DFT results

Crystal; Symmetry; Case; Theory; Remark; Result
trigonal SrGeTeO6; P312; -; HSE06 hybrid DFT; without LO-TO splitting; highest Γ-point phonon frequency 737 cm-1
Mg2Zn7; R-3m; (10-10) surface; r2SCAN meta-GGA; -; E_vac − EF 4.17 eV
tetragonal Co4Pt (121) surface; I4/m; -; RPBE; -; adsorption energy of atomic hydrogen at the GGA-RPBE level -0.38 eV
orthorhombic BaNiO2; Cmcm; -; r2SCAN+U; -; formation enthalpy -2.01 eV/atom
tetragonal Li2Sr2Nb3O10 (100) surface; I4/mmm; -; r2SCAN meta-GGA; -; E_vac − EF 2.36 eV
triclinic Cu7V6O19 (010) surface; P-1; -; r2SCAN+U+rVV10; -; E_surf 0.75 J m-2
Sr3Ga4O9; P-1; (100) surface; HSE06, as a correction to r2SCAN+rVV10; -; "HSE06 ionisation potential (IP) 6.30 eV; hybrid-functional (HSE06) electron affinity at the most stable facet 1.56 eV"
tetragonal AcPdSi3; I4mm; -; r2SCAN meta-GGA; -; "elongation of the Wulff shape 1.15; Wulff shape flatness 1; Wulff area ratio A_{hkl}/A_total for the dominant form 27 %; weighted surface energy of the Wulff shape 1.11 J m-2; formation energy ΔEf for a 5 nm crystallite -0.511 eV/atom; Wulff crystal sphericity 0.96"
hexagonal Hf5NiSn3 (10-10) surface; P6_3/mcm; ISPIN = 1; DFT-LDA; -; E_surf 1.54 J m-2
hexagonal Sc7Ni3; P6_3mc; -; r2SCAN meta-GGA; -; total magnetic moment per atom 0.26 μB per atom
tetragonal CaMg12; I4/mmm; -; r2SCAN meta-GGA; -; total magnetic moment per atom 0.00 μB per atom
orthorhombic WMo (111) surface; Cmmm; -; r2SCAN meta-GGA; -; E_surf 3.29 J m-2
chalcopyrite AuInTe2; -; -; r2SCAN+rVV10; -; atomic volume 32.9 Å^3/atom
2H-molybdenum diselenide; -; -; r2SCAN+rVV10; -; "elastic shear modulus 35 GPa; Young's modulus (Y) 85 GPa"
cubic Fe2AlSi (111) surface; Pm-3m; -; r2SCAN meta-GGA; -; E_surf 1.89 J m-2
orthorhombic molybdenum oxytrifluoride; Imm2; -; HSE06+D3; -; formation enthalpy -2.34 eV/atom